{"compound": "Pt₃Sc₂Ca", "space_group": "No. 123", "method": "DFT-HSE06", "density of states within about 0.4 eV of the Fermi level [states/eV per atom]": 0.429}
{"compound": "PdCo₃", "space_group": "No. 139", "method": "vdW-DF2", "density of states within about 0.4 eV of the Fermi level [states/eV per atom]": 1.058, "spin polarisation near the Fermi level [%]": -74.07, "largest spin moment on one atom [μB]": 1.759}
{"compound": "Sr3Pt4Zn4", "space_group": "Immm", "method": "DFT-HSE06", "remark": "doubtful", "density of states within about 0.4 eV of the Fermi level [states/eV per atom]": 0.278}
{"compound": "Ca₅Sr₃", "space_group": "No. 166", "system": "neutral Ca-site vacancy (V_{Ca}) (site 1 of 3), 32-atom cell", "method": "r²SCAN+D3(BJ)", "density of states within about 0.4 eV of the Fermi level [states/eV per atom]": 1.132}